Computed values

amorphous In-Ga-Zn oxide (In:Ga:Zn = 1:4:1), O atom (bonded to 2 Ga and 2 Zn; 2.93 Å from the defect) at interstitial H (charge +1; as a hydroxyl; nearest metals Zn at 2.5 Å, Ga at 2.5 Å, Ga at 2.6 Å, Zn at 2.6 Å and Ga at 2.7 Å)
functional: DFT (r2SCAN)
remark: such values missed their lab check; a learned potential made the glass
¹⁷O quadrupole coupling constant (C_Q): 3.24 MHz
asymmetry ηQ of the quadrupole coupling tensor: 0.73

amorphous indium-zinc oxide (2:1 In:Zn), O atom (bonded to 1 In and 2 Zn; to 3 In and 1 Zn without the defect; 3.70 Å from the defect) at an O vacancy (charge +2; the missing O was bonded to 1 In and 3 Zn; nearest metals Zn at 1.9 Å, Zn at 2.3 Å, Zn at 2.4 Å, In at 2.5 Å and In at 3.3 Å)
functional: LAK on r²SCAN geometries
remark: such values missed their lab check; a learned potential made the glass
¹⁷O quadrupole coupling constant (C_Q): 4.38 MHz

amorphous gallium-zinc oxide (1:1 Ga:Zn), O atom (bonded to 3 Ga; 2.82 Å from the defect) at interstitial H (charge -1; as a hydroxyl; nearest metals Zn at 2.4 Å, Zn at 2.5 Å, Ga at 2.6 Å, Zn at 2.7 Å and Ga at 2.9 Å)
functional: HSE06 on r²SCAN geometries
remark: such values missed their lab check; a learned potential made the glass; metals trap two of the electrons
¹⁷O quadrupole coupling constant (C_Q): 6.07 MHz

amorphous InGaZnO_x (In/Ga/Zn molar ratio 2/3/1), O atom (bonded to 3 In and 1 Zn; 3.15 Å from the defect) at an O vacancy holding one H (charge +1; as H on metal; the missing O was bonded to 2 In and 2 Ga; nearest metals In at 2.1 Å, Ga at 2.2 Å, Ga at 2.4 Å, In at 2.5 Å and Zn at 2.9 Å)
functional: LAK on r²SCAN geometries
remark: such values missed their lab check; a learned potential made the glass
¹⁷O quadrupole coupling constant (C_Q): -2.60 MHz

amorphous gallium-zinc oxide (2:1 Ga:Zn), O atom (bonded to 2 Ga and 1 Zn; 2.87 Å from the defect) at interstitial H (charge +1; as a hydroxyl; nearest metals Ga at 2.4 Å, Ga at 2.5 Å, Zn at 2.5 Å, Ga at 2.6 Å and Ga at 3.4 Å)
functional: LAK on r²SCAN geometries
remark: such values missed their lab check; a learned potential made the glass; includes a lasting rearrangement of the glass
¹⁷O quadrupole coupling constant (C_Q): 5.43 MHz

amorphous In-Ga-Zn oxide (In:Ga:Zn = 3:1:1), O atom (bonded to 2 In and 1 Ga; 2.63 Å from the defect) at an O vacancy holding two H (charge 0; as two H on metals; the missing O was bonded to 3 In and 1 Zn; nearest metals In at 2.1 Å, In at 2.1 Å, Zn at 2.3 Å, In at 2.5 Å and Zn at 2.9 Å)
functional: HSE06 on r²SCAN geometries
remark: such values missed their lab check; a learned potential made the glass; the sign means little, as η is near 1
¹⁷O quadrupole coupling constant (C_Q): 4.66 MHz

amorphous indium-gallium oxide (1:5 In:Ga), O atom (bonded to 2 In and 1 Ga; to 3 In and 1 Ga without the defect; 3.63 Å from the defect) at interstitial H (charge +1; as a hydroxyl; nearest metals Ga at 2.3 Å, In at 2.6 Å, Ga at 2.7 Å, In at 2.9 Å and In at 2.9 Å)
functional: HSE06 on r²SCAN geometries
remark: such values missed their lab check; a learned potential made the glass
¹⁷O quadrupole coupling constant (C_Q): 4.96 MHz

amorphous In-Ga oxide (In:Ga = 2:1), O atom (bonded to 3 In and 1 Ga; 2.68 Å from the defect) at interstitial H (charge -1; as H on metal; nearest metals In at 1.8 Å, In at 1.8 Å, Ga at 3.0 Å, Ga at 3.1 Å and In at 3.3 Å)
functional: DFT (r2SCAN)
remark: such values missed their lab check; a learned potential made the glass; usually not the lowest form at this charge
¹⁷O quadrupole coupling constant (C_Q): -2.40 MHz
asymmetry ηQ of the quadrupole coupling tensor: 0.45

amorphous indium-gallium oxide (3:1 In:Ga), O atom (bonded to 2 In and 1 Ga at 1.86 to 2.19 Å), quenched, defect-free, sample ID 5
functional: DFT (r2SCAN)
remark: such values missed their lab check; a learned potential made the glass
¹⁷O quadrupole coupling constant (C_Q): 3.94 MHz
asymmetry ηQ of the quadrupole coupling tensor: 0.75

amorphous InGaZnO_x (In/Ga/Zn molar ratio 4/1/1), O atom (bonded to 3 In and 1 Ga at 1.92 to 2.34 Å), quenched, defect-free, sample ID 6
functional: HSE06 on r²SCAN geometries
remark: such values missed their lab check; a learned potential made the glass; the sign means little, as η is near 1
¹⁷O quadrupole coupling constant (C_Q): 1.90 MHz

amorphous indium-zinc oxide (1:2 In:Zn), O atom (bonded to 2 In and 2 Zn at 1.92 to 2.26 Å), quenched, defect-free, sample ID 6
functional: DFT (r2SCAN)
remark: such values missed their lab check; a learned potential made the glass
¹⁷O quadrupole coupling constant (C_Q): 2.31 MHz
asymmetry ηQ of the quadrupole coupling tensor: 0.69

amorphous gallium-zinc oxide (1:2 Ga:Zn), O atom (bonded to 1 Ga and 2 Zn at 1.80 to 1.97 Å), quenched, defect-free, sample ID 6
functional: DFT (r2SCAN)
remark: such values missed their lab check; a learned potential made the glass
¹⁷O quadrupole coupling constant (C_Q): 4.84 MHz
asymmetry ηQ of the quadrupole coupling tensor: 0.51

amorphous InGaZnO_x (In/Ga/Zn molar ratio 1/1/2), O atom (bonded to 2 Ga and 1 Zn; 3.37 Å from the defect) at interstitial H (charge -1; as H on metal; nearest metals Zn at 1.7 Å, Ga at 1.7 Å, Zn at 2.6 Å, Ga at 3.2 Å and In at 3.3 Å)
functional: LAK on r²SCAN geometries
remark: such values missed their lab check; a learned potential made the glass; usually not the lowest form at this charge; includes a lasting rearrangement of the glass
¹⁷O quadrupole coupling constant (C_Q): 4.95 MHz

amorphous InGaZnO_x (In/Ga/Zn molar ratio 10/1/1), O atom (bonded to 3 In; to 4 In without the defect; 3.69 Å from the defect) at an O vacancy (charge +2; the missing O was bonded to 3 In and 1 Zn; nearest metals In at 2.0 Å, Zn at 2.2 Å, In at 2.2 Å, In at 2.9 Å and Zn at 3.1 Å)
functional: LAK on r²SCAN geometries
remark: such values missed their lab check; a learned potential made the glass; includes a lasting rearrangement of the glass
¹⁷O quadrupole coupling constant (C_Q): 3.69 MHz

amorphous indium-zinc oxide (5:1 In:Zn), O atom (bonded to 3 In; to 4 In without the defect; 3.72 Å from the defect) at interstitial H (charge -1; as a hydroxyl; nearest metals In at 2.4 Å, In at 2.7 Å, In at 2.8 Å, In at 2.8 Å and Zn at 3.2 Å)
functional: DFT (r2SCAN)
remark: such values missed their lab check; a learned potential made the glass; it may ionize in a larger cell; metals trap two of the electrons, and in HSE06 such forms are almost never as stable as charge +1; includes a lasting rearrangement of the glass
¹⁷O quadrupole coupling constant (C_Q): 4.56 MHz
asymmetry ηQ of the quadrupole coupling tensor: 0.48

amorphous gallium-zinc oxide (5:1 Ga:Zn), O atom (bonded to 2 Ga and 2 Zn at 1.84 to 2.22 Å), quenched, defect-free, sample ID 3
functional: HSE06 on r²SCAN geometries
remark: such values missed their lab check; a learned potential made the glass; the sign means little, as η is near 1
¹⁷O quadrupole coupling constant (C_Q): 3.82 MHz

amorphous Ga2O3, O atom (bonded to 3 Ga; 3.56 Å from the defect) at interstitial H (charge +1; as a hydroxyl; nearest metals Ga at 2.3 Å, Ga at 2.6 Å, Ga at 2.7 Å, Ga at 2.7 Å and Ga at 2.9 Å)
functional: HSE06 on r²SCAN geometries
remark: such values missed their lab check; a learned potential made the glass
¹⁷O quadrupole coupling constant (C_Q): 4.61 MHz

amorphous InGaZnO_x (In/Ga/Zn molar ratio 3/2/1), O atom (bonded to 2 In and 1 Ga at 1.86 to 2.16 Å), quenched, defect-free, sample ID 3
functional: DFT (r2SCAN)
remark: such values missed their lab check; a learned potential made the glass
¹⁷O quadrupole coupling constant (C_Q): 4.94 MHz
asymmetry ηQ of the quadrupole coupling tensor: 0.85

amorphous InGaZnO4, O atom (bonded to 1 Ga and 2 Zn; 2.66 Å from the defect) at an O vacancy holding one H (charge -1; as H on metal; the missing O was bonded to 1 In, 1 Ga and 1 Zn; nearest metals Zn at 1.7 Å, In at 1.9 Å, Ga at 2.3 Å, Ga at 2.6 Å and Ga at 3.1 Å)
functional: LAK on r²SCAN geometries
remark: such values missed their lab check; a learned potential made the glass; it may ionize in a larger cell; metals trap two of the electrons, and in HSE06 such forms are almost never as stable as charge +1
¹⁷O quadrupole coupling constant (C_Q): 4.07 MHz

amorphous indium-zinc oxide (1:5 In:Zn), O atom (bonded to 1 In and 3 Zn at 1.97 to 2.15 Å), quenched, defect-free, sample ID 5
functional: HSE06 on r²SCAN geometries
remark: such values missed their lab check; a learned potential made the glass
¹⁷O quadrupole coupling constant (C_Q): -2.06 MHz

amorphous InGaZnO_x (In/Ga/Zn molar ratio 5/1/3), O atom (bonded to 1 Ga and 3 Zn at 1.82 to 2.06 Å), quenched, defect-free, sample ID 6
functional: DFT (r2SCAN)
remark: such values missed their lab check; a learned potential made the glass; the sign means little, as η is near 1
¹⁷O quadrupole coupling constant (C_Q): 1.61 MHz
asymmetry ηQ of the quadrupole coupling tensor: 0.92

amorphous In-Ga oxide (In:Ga = 1:2), O atom (bonded to 1 In and 2 Ga at 1.90 to 2.15 Å), defect-free, quenched sample 5
functional: HSE06 on r²SCAN geometries
remark: such values missed their lab check; a learned potential made the glass
¹⁷O quadrupole coupling constant (C_Q): 3.20 MHz

amorphous In-Zn oxide (In:Zn = 1:3), O atom (bonded to 1 In and 3 Zn; 2.41 Å from the defect) at an O vacancy with one H 3.2 Å away (charge -1; as H on metal; the missing O was bonded to 4 Zn; the metals nearest to the vacant site are Zn at 1.5 Å, Zn at 1.6 Å, Zn at 2.0 Å, Zn at 2.7 Å and Zn at 3.2 Å)
functional: LAK on r²SCAN geometries
remark: such values missed their lab check; a learned potential made the glass; it may ionize in a larger cell; metals trap two of the electrons, and in HSE06 such forms are almost never as stable as charge +1
¹⁷O quadrupole coupling constant (C_Q): -1.95 MHz

amorphous In-Ga oxide (In:Ga = 1:1), O atom (bonded to 3 In and 1 Ga; 3.21 Å from the defect) at an O vacancy (charge +2; the missing O was bonded to 1 In and 2 Ga; nearest metals Ga at 1.8 Å, Ga at 2.3 Å, In at 2.5 Å, In at 3.1 Å and In at 3.4 Å)
functional: LAK on r²SCAN geometries
remark: such values missed their lab check; a learned potential made the glass; the sign means little, as η is near 1
¹⁷O quadrupole coupling constant (C_Q): -2.59 MHz

amorphous InGaZnO_x (In/Ga/Zn molar ratio 2/1/2), O atom (bonded to 1 Ga and 2 Zn; to 1 In, 1 Ga and 2 Zn without the defect; 1.64 Å from the defect) at interstitial H (charge +1; as a hydroxyl; nearest metals Ga at 2.5 Å, Ga at 2.5 Å, Zn at 2.6 Å, In at 2.7 Å and In at 2.7 Å)
functional: LAK on r²SCAN geometries
remark: such values missed their lab check; a learned potential made the glass; includes a lasting rearrangement of the glass
¹⁷O quadrupole coupling constant (C_Q): -4.05 MHz

amorphous indium-zinc oxide (1:1 In:Zn), O atom (bonded to 3 In; to 3 In and 1 Zn without the defect; 2.59 Å from the defect) at an O vacancy (charge +2; the missing O was bonded to 1 In and 2 Zn; nearest metals Zn at 2.1 Å, Zn at 2.1 Å, In at 2.5 Å, In at 3.4 Å and Zn at 3.5 Å)
functional: HSE06 on r²SCAN geometries
remark: such values missed their lab check; a learned potential made the glass
¹⁷O quadrupole coupling constant (C_Q): 6.00 MHz

amorphous InGaZnO_x (In/Ga/Zn molar ratio 1/3/6), O atom (bonded to 4 Zn; 2.88 Å from the defect) at an O vacancy (charge +2; the missing O was bonded to 1 Ga and 3 Zn; nearest metals Zn at 2.0 Å, Zn at 2.5 Å, Zn at 2.8 Å, Zn at 2.8 Å and Ga at 3.0 Å)
functional: HSE06 on r²SCAN geometries
remark: such values missed their lab check; a learned potential made the glass; includes a lasting rearrangement of the glass
¹⁷O quadrupole coupling constant (C_Q): -3.31 MHz

amorphous In-Ga-Zn oxide (In:Ga:Zn = 2:1:1), O atom (bonded to 1 In, 2 Ga and 1 Zn; 2.73 Å from the defect) at interstitial H (charge -1; as H on metal; nearest metals Ga at 1.6 Å, In at 2.6 Å, Ga at 2.7 Å, Zn at 2.7 Å and Ga at 2.8 Å)
functional: DFT (r2SCAN)
remark: such values missed their lab check; a learned potential made the glass; usually not the lowest form at this charge
¹⁷O quadrupole coupling constant (C_Q): -1.72 MHz
asymmetry ηQ of the quadrupole coupling tensor: 0.79

amorphous InGaZnO_x (In/Ga/Zn molar ratio 1/2/1), O atom (bonded to 1 In and 2 Ga; to 1 In, 2 Ga and 1 Zn without the defect; 2.12 Å from the defect) at an O vacancy holding one H (charge +1; as H on metal; the missing O was bonded to 1 In and 2 Ga; nearest metals Ga at 1.8 Å, Ga at 2.2 Å, In at 3.3 Å, In at 3.4 Å and Ga at 3.5 Å)
functional: DFT (r2SCAN)
remark: such values missed their lab check; a learned potential made the glass
¹⁷O quadrupole coupling constant (C_Q): -3.96 MHz
asymmetry ηQ of the quadrupole coupling tensor: 0.73

amorphous InGaZnO_x (In/Ga/Zn molar ratio 5/1/6), O atom (bonded to 4 Zn; 3.87 Å from the defect) at interstitial H (charge -1; as H on metal; nearest metals Zn at 1.6 Å, Zn at 1.7 Å, In at 3.1 Å, In at 3.4 Å and Zn at 3.4 Å)
functional: DFT (r2SCAN)
remark: such values missed their lab check; a learned potential made the glass; usually not the lowest form at this charge; includes a lasting rearrangement of the glass
¹⁷O quadrupole coupling constant (C_Q): 1.51 MHz
asymmetry ηQ of the quadrupole coupling tensor: 0.25

amorphous Ga-Zn oxide (Ga:Zn = 1:5), O atom (bonded to 1 Ga and 2 Zn at 1.84 to 1.96 Å) (the higher in coupling of 2 such), defect-free, quenched sample 4
functional: DFT (r2SCAN)
remark: such values missed their lab check; a learned potential made the glass
¹⁷O quadrupole coupling constant (C_Q): 5.59 MHz
asymmetry ηQ of the quadrupole coupling tensor: 0.48

amorphous InGaZnO_x (In/Ga/Zn molar ratio 3/1/2), O atom (bonded to 1 In and 3 Zn; 3.48 Å from the defect) at an O vacancy holding one H (charge -1; as H on metal; the missing O was bonded to 1 In, 1 Ga and 2 Zn; nearest metals Ga at 2.0 Å, Zn at 2.1 Å, Zn at 2.1 Å, In at 2.5 Å and Ga at 3.3 Å)
functional: DFT (r2SCAN)
remark: such values missed their lab check; a learned potential made the glass; it may ionize in a larger cell; metals trap two of the electrons, and in HSE06 such forms are almost never as stable as charge +1
¹⁷O quadrupole coupling constant (C_Q): -2.40 MHz
asymmetry ηQ of the quadrupole coupling tensor: 0.80